r2SCAN+rVV10//rev-vdW-DF2 gives the reaction Mo(CH2CHCHCH2)3(g) + 16/3 O3(g) → Mo(s) + CH2CHCHCH2(g) + 8 CO2(g) + 6 H2(g) (remark: this method missed its lab check, putting depositions too far uphill) a reaction energy (electronic) of -40.90 eV, a reaction Gibbs energy at 200 °C with all gaseous species at partial pressures of 1 bar of -47.24 eV, a reaction Gibbs energy at 300 °C with all gaseous species at partial pressures of 1 bar of -48.39 eV and a reaction Gibbs energy at 400 °C with all gaseous species at partial pressures of 1 bar of -49.54 eV.

RPBE//rev-vdW-DF2 predicts that the reaction Ru(tmm)(CO)3(g) + 11/3 O3(g) → Ru(s) + 4 CO2(g) + 3 CO(g) + 3 H2O(g) (tmm: trimethylenemethane) (remark: this method missed its lab check, putting depositions too far uphill) has a reaction energy (electronic) of -25.97 eV, a reaction Gibbs energy at 200 °C with all gaseous species at partial pressures of 1 bar of -29.55 eV, a reaction Gibbs energy at 300 °C with all gaseous species at partial pressures of 1 bar of -30.30 eV and a reaction Gibbs energy at 400 °C with all gaseous species at partial pressures of 1 bar of -31.03 eV.